Calculated properties

AlTi in P4/mmm, Oᵢ diffusion, in the slowest direction, nearly isotropic by r2SCAN+rVV10 + harmonic transition-state theory on rescaled r2SCAN geometries and vibrations (remark: not checked against measurements; run without spin, though r2SCAN would give the crystal moments; a lower path may have been missed; reaching this path from the most stable site may cost more) → common logarithm of the diffusion constant in m² s⁻¹ at 100 °C -24.3, common logarithm of the diffusion constant in m² s⁻¹ at 400 °C -16.1, common logarithm of the diffusion constant in m² s⁻¹ at 800 °C -12.2, effective activation energy of diffusivity, −kB d(ln D)/d(1/T), at 400 °C 1.37 eV, base-10 logarithm of the Arrhenius prefactor for diffusion in m²/s at 400 °C -5.8
a-InGaZnO₄ containing one V_O (cooling rate = 270 K/ps), 168-atom sample no. 4 by HSE06 (relaxed in HSE06) + transition-state theory with r2SCAN prefactors (remark: a learned potential made the glass; not checked against measurements; corrected for the glass's own relaxation) → log₁₀(D / cm² s⁻¹) at 100 °C for EF = E_CBM, including trapping at q = 0 -25.7, log₁₀(D / cm² s⁻¹) at 200 °C for EF = E_CBM, including trapping at q = 0 -20.6, log₁₀(D / cm² s⁻¹) at 300 °C for EF = E_CBM, including trapping at q = 0 -17.3, log₁₀(D / cm² s⁻¹) at 400 °C for EF = E_CBM, including trapping at q = 0 -14.9
Si(111):H, one H on each top Si atom, after substituting Cl for 2.6 H per nm², 1.15 nm² cell by HSE06//r2SCAN+rVV10 (remark: r2SCAN+rVV10 missed its lab check on level shifts) → VBM position of the slab on the absolute vacuum scale -5.75 eV, CBM of the slab vs. vacuum -4.05 eV
(101) face of alpha-cristobalite SiO₂ carrying 4.9 hydroxyls per square nanometre as single silanols, Ta atom (in C2H5Cl3Ta; bonded to C and 3 Cl, and to 2 O of the surface) of the adsorbed product of the step O-TaCl4* + BEt3 → O-TaEtCl3* + BEt2Cl (earlier: TaCl5 binds at O-H and loses Cl as HCl), coverage 0.61 per nm² by HSE06 ΔSCF on r2SCAN+rVV10 geometries (remark: not checked against measurements; the product may have lower forms; less sure for a transition metal in a compound) → Ta 4f7/2 binding energy shift relative to Ta bonded to 5 Cl in gas-phase TaCl₅ -1.13 eV
gas-phase reaction between CrO₂Cl₂ and SiH₂ yielding the insertion product CrO₂(SiH₂Cl)Cl by PW6B95-D3(BJ) on a saddle from the learned potential OrbMol-v2 (remark: not checked against measurements; DFT didn't confirm this saddle) → saddle-point electronic energy relative to the reactant asymptote on the singlet PES (step 1 of 2) -97.5 kJ mol⁻¹, saddle-point electronic energy relative to the reactant asymptote on the singlet PES (step 2 of 2) -240.5 kJ mol⁻¹
amorphous In-Zn oxide (In:Zn = 1:3), O atom (bonded to 1 In and 3 Zn at 1.88 to 2.21 Å), defect-free, quenched sample 3 by DFT-r2SCAN (remark: such values missed their lab check; a learned potential made the glass) → C_Q(¹⁷O) -2.83 MHz, electric-field-gradient (EFG) asymmetry η 0.22
amorphous Si₃N₄ film surface with NH₂ and NH site densities of 4.3 and 4.3 nm⁻², respectively, reaction N-H* + MoCl5 → N-MoCl4* + HCl at a full inhibitor layer of benzoic acid (bound by PhCOOH + NH2* → C7H5O2* + NH3; 4.3 per nm²), 1.16 nm² cell, gas at 10 Pa by transition-state theory on HSE06-D3(BJ)//r2SCAN+rVV10 (remark: not checked against measurements; a higher saddle may lie on the way; an unconfirmed saddle; its edge-sharing tetrahedra may be unusually reactive; one patch of a glass that a learned potential made; the by-product is still bonded; the slab has a lower form; with estimated vibrations) → log10(k_rev/s⁻¹) at 400 °C 10.5
freestanding HfO₂ membrane with (101) faces and 6 cation layers, derived from the tetragonal P42/nmc polymorph, indexed on a 3.6 × 3.6 × 5.2 Å cell, bare by r2SCAN+rVV10 (remark: the same calculation in HSE06 missed its lab check; the k-mesh can miss a band edge) → IP (bulk VBM, average of both sides) 7.66 eV
amorphous SiOC (9 at.% C, no H, modeled as Si₄₂C₁₀O₆₄), reaction Si-O + H2 → Si-H + H-O of one molecule with one Si-O bond, at one 1.67 Å bond picked for a low transition state, with the attacked Si bonded to 4 O, and the leaving O to 2 Si at an angle of 158° to the bond by r2SCAN on r2SCAN+rVV10 geometries (remark: the same calculation in r2SCAN+rVV10 missed its lab check on reaction energies; the glass is a bond-switching model) → reaction energy ΔE referenced to the isolated molecule and the bare glass, negative if favorable 0.07 eV
parallel bilayer InSe sliding from the AbbA BccB to the AbbA CaaC configuration, at -1% biaxial strain, sites lettered from the bottom, anions in capitals by DFT (LDA) (remark: not checked against measurements) → 2D elastic coefficient C11 for an individual layer 61.5 N/m, 2D elastic coefficient C12 for an individual layer 18.7 N/m
unimolecular decomposition of RuOBr₃(g) to RuOBr₂(g) and Br(g) by CCSD(T)//ωB97X-D3(BJ) (remark: not checked against measurements; some of this molecule's thresholds have a large triples correction; a ground state's spin is unsure; spin-contaminated) → bond cleavage energy at 0 K 1.85 eV
Mo in Im-3m, substrate-free layer, 1.78 nm thick, parallel to the (110) plane, 8 atomic layers, with 7.1 F atoms/nm² adsorbed in an ordered layer on the top face by RPBE on rescaled r2SCAN geometries (remark: not checked against measurements) → surface binding energy per adsorbed F atom with respect to ½ F₂ (negative if favourable, not ZPE-corrected) -3.79 eV
Rh(CH₂CHCH)* ⟶ Rh* + CH₂CHCH* dissociation on the mixed Al/Rh-terminated (110) facet of RhAl by harmonic transition-state theory on RPBE//rev-vdW-DF2 → log10 kf(200 °C) in s⁻¹ 4.0, log10 kf(300 °C) in s⁻¹ 5.6, log10 kf(400 °C) in s⁻¹ 6.8, common logarithm of the rate constant of the back reaction in s⁻¹ per site, at 300 °C and unit coverages 10.7
the transition state of the gas-phase oxidative addition RhCl(CO)2 + NH3 → RhH(NH2)Cl(CO)2, singlet path by ωB97X-D3(BJ) → imaginary frequency magnitude 870 cm-1, sum of Hirshfeld charges on the atoms of the first reactant 0.08 e
an isolated pair of neutral Be and La atoms, lowest electronic state found, relative to the separate atoms by scalar-relativistic r2SCAN (remark: not checked against measurements; r2SCAN's free La atom has a configuration that isn't the lowest in CCSD(T)) → V(r = 1.3 Å) 15.22 eV, V(r = 1.4 Å) 9.998 eV, V(r = 1.5 Å) 6.650 eV, V(r = 1.6 Å) 4.540 eV, V(r = 1.8 Å) 1.919 eV, V(r = 2 Å) 0.369 eV
dissociative attachment process e + SiF₃O → F⁻ + SiOF₂ in the gas phase by B2GP-PLYP-D3(BJ)//ωB97X-D3(BJ) (remark: not checked against measurements) → thermochemical threshold at 0 K 0.78 eV
rhombohedral Sb₂Te₃, N interstitial (Nᵢ), with the pure elements as reservoirs by rev-vdW-DF2 with HSE06 band edges (remark: an unsure finite-size correction; a lower state may be missing; not checked against measurements) → formation energy ΔEf with the Fermi level at the center of the bandgap 2.06 eV, thermodynamically stable charge state at EF = E_VBM + Eg/2 -1 e
GaMe3 adsorbed on bare C54-TiSi2(001), coverage 0.64 per nm², intact by r2SCAN+rVV10 (remark: not checked against measurements; the thin slab distorts; the surface is metastable, as it has a lower form; at best metastable, as a reacted form is lower in r2SCAN+rVV10) → E_slab+ads − E_slab − E_ads,free -1.55 eV
W(110) with 0.9 I/nm² on the terrace, etch step *WI3 + *I → WI4(g) (the W is an adatom, and takes I from the terrace), 1.13 nm² cell by RPBE//r2SCAN+rVV10 (remark: not checked against measurements; the initial surface has a lower form; the open-shell product is less sure) → reaction energy including product desorption 5.30 eV
gaseous VMe2⁺, quintet, rearranged, cation of: dimethylvanadium by ωB97X-D3(BJ) → stockholder (Hirshfeld) charge on V 0.62 e, Hirshfeld Nα − Nβ for the V atom 3.83
Al in Fm-3m, F-O pair (F off-centre on a vacant Al site and interstitial O), 108-site supercell, 2.67 Å apart, sharing no host neighbours, F beside 3 Al, O beside 3 Al by DFT-r2SCAN → minimum O-Al distance 1.80 angstrom
Co₆Ge₆Mg in P6/mmm, r2SCAN structure by r2SCAN + Boltzmann transport with a constant mean free path (remark: this method missed its lab check; the bands' parts of the mean Hall coefficient nearly cancel, so unequal scattering could change even its sign; so anisotropic that a polycrystal's value can lie far from the mean) → ordinary low-field Hall coefficient RH for B ∥ a at 295 K (negative for electrons) 3.17 ×10⁻¹⁰ m³/C, low-field ordinary Hall coeff. (295 K, B ∥ c, n-type negative) -8.03 ×10⁻¹⁰ m³/C, orientation-averaged normal Hall coefficient at 295 K (low field, negative for n-type conduction) -0.563 ×10⁻¹⁰ m³/C
substrate-free Hf₀.₅Zr₀.₅O₂ film 6 cation layers thick, cut parallel to the (010) plane of the antipolar Pbca crystal, indexed on a 10.0 × 5.2 × 5.1 Å cell, Hf and Zr in alternate planes, in-plane lattice relaxed, with areas as cut, bare by r2SCAN+rVV10 (remark: not checked against measurements) → average bond length of 2-fold coordinated O at the surface with the higher vacuum level 1.96 angstrom, mean atoms-in-molecules (AIM) charge per O atom bonded to 2 cations at the face whose vacuum level lies higher -1.21 e, average bond length of 3-fold coordinated O at the surface with the higher vacuum level 2.09 angstrom, mean atoms-in-molecules (AIM) charge per O atom bonded to 3 cations at the face whose vacuum level lies higher -1.33 e, average bond length of 4-fold coordinated O at the surface with the higher vacuum level 2.27 angstrom, mean atoms-in-molecules (AIM) charge per O atom bonded to 4 cations at the face whose vacuum level lies higher -1.38 e
OH⁻ attack on a Ga(OH)₂(H₂O)-AsH₂ cluster representing GaAs with Ga–As bond rupture in aqueous medium, 2 further explicit waters, etchant at 1 mol/L, hydrolysis by PBE0-D3(BJ)/SMD//B3LYP-D4 (remark: this method missed its lab check; the change with temperature is unreliable; the metal has fewer neighbors than in many solids, so may react far more easily than its film; the metal may hold too few waters; ωB97M-V's barriers on metals are below measured ones) → per-bond log10 TST rate (rate in s⁻¹) for 1 M etchant at T = 80 °C -0.7